Simulation summary

According to transition-state theory on HSE06-D3(BJ)//r2SCAN+rVV10, MoO2Cl2 adsorbed on a full inhibitor layer of acetic acid (bound by AcOH + OH* → C2H3O2* + H2O; 5.4 per nm²), less one molecule per cell, on amorphous Al2O3 with 7.2 OH per nm² (1.11 nm² cell, gas at 10 Pa) (remark: not checked against measurements; one patch of a glass that a learned potential made; the reference layer relaxed to a lower form; the slab has a lower form; with estimated vibrations) has a lg θeq for molecular adsorption at 400 °C, with no reactions considered of -4.5.

According to transition-state theory on rev-vdW-DF2//r2SCAN+rVV10, dimethylbis(methylcyclopentadienyl)hafnium adsorbed on methylated a-SiO2 (SiOCH model) with 2.8 Si-CH3 and 1.4 OH per nm² (at a gas pressure of 10 Pa, in a 1.45 nm² simulation cell) (remark: not checked against measurements; one patch of a glass that a learned potential made; the slab may have a lower form) has a lg θeq for molecular adsorption at 250 °C, with no reactions considered of -7.6.

According to transition-state theory on HSE06-D3(BJ)//r2SCAN+rVV10, HfCl4 adsorbed on a full inhibitor layer of butylamine (bound by BuNH2 → C4H11N*; 1.7 per nm²) on amorphous Si3N4 with surface densities of 4.3 NH2 and 4.3 NH per nm² (at a gas pressure of 10 Pa, in a 1.16 nm² simulation cell) (remark: not checked against measurements; one patch of a glass that a learned potential made; the slab has a lower form; with estimated vibrations) has a lg θeq for molecular adsorption at 250 °C, with no reactions considered of 0.0.

According to transition-state theory on optB88-vdW//r2SCAN+rVV10, tetrakis(dimethylamido)hafnium adsorbed on a full inhibitor layer of trimethoxy(propyl)silane (bound by Si(nPr)(OMe)3 + H* → SiC5H13O2* + CH4O; 2.0 per nm²) on amorphous WO3 with 4.1 OH per nm² (a model of tungsten's native oxide) (1.46 nm² cell, gas at 10 Pa) (remark: not checked against measurements; its electronic state is in doubt; may be too low, as electrons probably enter the slab's coarsely sampled conduction band; one patch of a glass that a learned potential made; the adsorbed precursor has a lower state, perhaps behind a barrier; with estimated vibrations) has a lg θeq for molecular adsorption at 250 °C, with no reactions considered of -13.7.

At the transition-state theory on rev-vdW-DF2//r2SCAN+rVV10 level, methoxo(methyl)bis(methylcyclopentadienyl)hafnium adsorbed on a full inhibitor layer of butanethiol (bound by BuSH → C4H9* + S* + ½ H2; 2.7 per nm²) on clean tungsten (110) surface (at a gas pressure of 10 Pa, in a 1.48 nm² simulation cell) (remark: not checked against measurements; with estimated vibrations) shows a lg θeq for molecular adsorption at 250 °C, with no reactions considered of -8.0.

According to transition-state theory on optB88-vdW//r2SCAN+rVV10, tetrakis(dimethylamido)hafnium adsorbed on a full inhibitor layer of aniline (bound by aniline + OH* → C6H6N* + H2O; 4.2 per nm²) on amorphous HfO2 with 6.7 OH/nm² (at a gas pressure of 10 Pa, in a 1.19 nm² simulation cell) (remark: not checked against measurements; one patch of a glass that a learned potential made; with estimated vibrations) has a lg θeq for molecular adsorption at 250 °C, with no reactions considered of -6.7.

At the transition-state theory on r2SCAN+rVV10 level, HfI4 adsorbed on a full inhibitor layer of trimethoxy(propyl)silane (bound by Si(nPr)(OMe)3 → SiC6H15O3* + ½ H2; 1.9 per nm²), less one molecule per cell, on clean ruthenium (0001) surface (at a gas pressure of 10 Pa, in a 1.57 nm² simulation cell) (remark: not checked against measurements; with estimated vibrations) shows a lg θeq for molecular adsorption at 250 °C, with no reactions considered of 0.0.

At the transition-state theory on rev-vdW-DF2//r2SCAN+rVV10 level, MoCl5 adsorbed on a full inhibitor layer of 1,3-dimethylimidazol-2-ylidene (bound by IMe → C5H7N2* + ½ H2; 2.6 per nm²), less one molecule per cell, on clean molybdenum (110) surface (at a gas pressure of 10 Pa, in a 1.54 nm² simulation cell) (remark: not checked against measurements; with estimated vibrations) shows a lg θeq for molecular adsorption at 400 °C, with no reactions considered of 0.0.

At the transition-state theory on rev-vdW-DF2//r2SCAN+rVV10 level, bis(cyclopentadienyl)dimethylhafnium adsorbed on Si(100)-(2×1) with two H per dimer, one on each dimer atom (at a gas pressure of 10 Pa, in a 1.18 nm² simulation cell) (remark: not checked against measurements) shows a lg θeq for molecular adsorption at 250 °C, with no reactions considered of -9.4.

According to transition-state theory on optB88-vdW//r2SCAN+rVV10, thiophene adsorbed on clean copper (111) surface (at a gas pressure of 10 Pa, in a 0.88 nm² simulation cell) (remark: not checked against measurements) has a lg θeq for molecular adsorption at 250 °C, with no reactions considered of -6.2.

At the transition-state theory on rev-vdW-DF2//r2SCAN+rVV10 level, acetic acid adsorbed on Cu2O(100) with 5.6 bridging OH per nm² (a model of copper's native oxide) (1.43 nm² cell, gas at 10 Pa) (remark: not checked against measurements) shows a lg θeq for molecular adsorption at 250 °C, with no reactions considered of -6.1.

At the transition-state theory on optB88-vdW//r2SCAN+rVV10 level, tetrakis(dimethylamido)zirconium adsorbed on a full inhibitor layer of acetylacetone (enol) (bound by Hacac → C5H7O2* + ½ H2; 3.4 per nm²) on pristine TiN(100) (at a gas pressure of 10 Pa, in a 1.78 nm² simulation cell) (remark: not checked against measurements; its electronic state is in doubt; with estimated vibrations) shows a lg θeq for molecular adsorption at 250 °C, with no reactions considered of -7.2.

At the transition-state theory on rev-vdW-DF2//r2SCAN+rVV10 level, MoO2Cl2 adsorbed on hydroxylated (0001) surface of wurtzite ZnO with 5.6 bridging OH groups per nm² (at a gas pressure of 10 Pa, in a 1.08 nm² simulation cell) (remark: not checked against measurements; includes a rearrangement of the surface; the polar slab has an unscreened field) shows a lg θeq for molecular adsorption at 250 °C, with no reactions considered of 0.0.

According to transition-state theory on optB88-vdW//r2SCAN+rVV10, MoCl5 adsorbed on a full inhibitor layer of aniline (bound by aniline → C6H6N* + H*; 4.5 per nm²), less one molecule per cell, on clean (001) surface of C54-type TiSi2 (at a gas pressure of 10 Pa, in a 1.57 nm² simulation cell) (remark: not checked against measurements; the slab has a lower form; with estimated vibrations) has a lg θeq for molecular adsorption at 400 °C, with no reactions considered of -0.1.

According to transition-state theory on rev-vdW-DF2//r2SCAN+rVV10, 3-hexyne adsorbed on hydroxylated m-ZrO2(-111) with 4.5 bridging OH/nm² (at a gas pressure of 10 Pa, in a 1.33 nm² simulation cell) (remark: not checked against measurements) has a lg θeq for molecular adsorption at 250 °C, with no reactions considered of -7.2.